Computed values

Calculations on the (v_C + v_Si) complex in 4H-carborundum (on a hexagonal Si lattice site and a quasi-cubic C lattice site, total spin moment 1 μB in the +1 charge state and 2 μB in the 0 charge state) with r²SCAN + one-dimensional multiphonon theory with HSE06 coupling (remark: the spin is unsure; may be a broken-symmetry spin state; other routes probably dominate; such values missed their lab check badly, and real capture can be far faster) yield a hole capture cross section by direct multiphonon emission at 300 K for the defect in charge state 0 of 1.9e-16 cm².
Calculations on the C_i defect in gallium mononitride (GaN) with r²SCAN with HSE06 band edges (remark: a lower state may be missing; a charge may not be stable) yield a highest stable defect charge state of 4 e.
Calculations on single Mo atom on free-standing monolayer 1H-TaS2 with one S of the top layer substituted by O with rev-vdW-DF2 (remark: not checked against measurements) yield a through-plane migration barrier across the sheet from the deepest site of 2.86 eV.
With HSE06, we obtain for the In_Ce defect in cubic ceric oxide (remark: r2SCAN misplaces the host's 4f levels; the host's gap may be too narrow; not checked against measurements) a (+/2+) level relative to the valence band maximum of 1.02 eV, a (+/2+) level's depth below the conduction band minimum of 2.61 eV, a (-/+) level relative to the valence band maximum of 1.49 eV and a (-/+) level's depth below the conduction band minimum of 2.14 eV.
With optB88-vdW//rev-vdW-DF2, we obtain for Mo(cyclo-CCHCHCHCH)(CO)2(NO)* → Mo(CO)2(NO)* + cyclo-CCHCHCHCH* on Mo(321) (remark: this method puts whole depositions too far uphill) a reaction energy E_rxn, non-interacting separate adsorbates of -0.53 eV.
With transition-state theory on ωB97M-V//r²SCAN+rVV10, we obtain for the reaction O-H* + HBpin → O-B(pin)* + H2 (HBpin = pinacolborane) on SiOCH, modeled as methylated amorphous SiO2 with 2.8 Si-CH3 and 1.4 OH per nm² (at a gas pressure of 10 Pa, in a 1.45 nm² simulation cell) (remark: r2SCAN+rVV10 missed its lab check on sticking probabilities; one patch of a glass that a learned potential made; the slab may have a lower form) a log10 of the net rate per site in s⁻¹ at 150 °C, for this reaction in the absence of competing ones of -12.6, a log10 of the net rate per site in s⁻¹ at 250 °C, for this reaction in the absence of competing ones of -10.4, a log10 of the net rate per site in s⁻¹ at 350 °C, for this reaction in the absence of competing ones of -8.8 and a log10 of the net rate per site in s⁻¹ at 450 °C, for this reaction in the absence of competing ones of -7.7.
Calculations on the initial uptake of tetrakis(tert-butoxo)hafnium after the inhibitor 3-hexyne (100 Pa; a full layer wherever it stays) on bare W(110) vs. amorphous Si3N4 (4.3 nm⁻² NH2, 4.3 nm⁻² NH) (precursor supplied at 10 Pa) with transition-state theory on rev-vdW-DF2//r²SCAN+rVV10 (no better than guessing on published processes) (remark: this method missed its lab check on sticking probabilities; first steps on ideal surfaces, not a film's selectivity; one patch of a glass that a learned potential made; the slab has a lower form; this approach missed its lab check on selectivity; uptake on W(110) is rough) yield a log10 uptake rate on W(110) minus log10 uptake rate on Si3N4 at 150 °C of -32.1, a log10 uptake rate on W(110) minus log10 uptake rate on Si3N4 at 250 °C of -26.1 and a log10 uptake rate on W(110) minus log10 uptake rate on Si3N4 at 350 °C of -21.9.
Calculations on GaN (space group P63mc) with 1.39% Cd occupancy of the Ga sites (6.1×10²⁰ Cd atoms per cm³) (neutral dopants in a periodic supercell, undoped r2SCAN lattice parameters) with r²SCAN (remark: not checked against measurements) yield an average relative change in lattice parameter for an unconstrained cell of 0.163 %, a lattice strain Δc/c₀ at zero stress of 0.208 %, a basal-plane strain upon cell relaxation of 0.141 %, a (Δa/a)/N_dopant of 2.67 Å³ and a theoretical ΔEg from dopant-induced strain only of -0.035 eV.
With PBE0-D3(BJ) on r²SCAN+rVV10 geometries, we obtain for one Ne atom in amorphous-phase HfO2 (remark: not checked against measurements; a learned potential made the glass; in some cells a structure isn't fully relaxed) a ΔE_sol (free gas → lowest-energy site, negative if exothermic, median over 5 cells) of 0.56 eV.
Calculations on WHOCl3* on W(110) with rev-vdW-DF2 (remark: this method missed its lab check; some starts fell apart, so it may be short-lived) yield an E_f (vs. W(s), HCl(g), H2O(g), H2(g)) of -5.30 eV.
Calculations on Cu adsorbed on a freestanding phosphorene monolayer with HSE06 (remark: such sites, shapes and spins missed their lab check) yield a total spin magnetization for charge state +1 of 0.0 Bohr magnetons, a distance from Cu to the nearest P atom, charge state q = +1 of 2.23 angstrom, a perpendicular height of the Cu atom above the sheet's outermost atomic plane for q = +1 of 1.05 angstrom, a Bader net charge on copper in charge state +1 of 0.40 e, a total spin magnetization for charge state 0 of 1 Bohr magnetons and a distance from Cu to the nearest P atom, charge state q = 0 of 2.23 angstrom.
Calculations on tetragonal iridium(IV) oxide (IrO2) (No. 136) (rutile-type structure, in tension along [100], other stresses relaxed) with r²SCAN (remark: run without spin, though a magnetic state lies lower at the highest stress) yield a minimum eigenvalue of the acoustic tensor at 30% tensile strain of 23.9 GPa.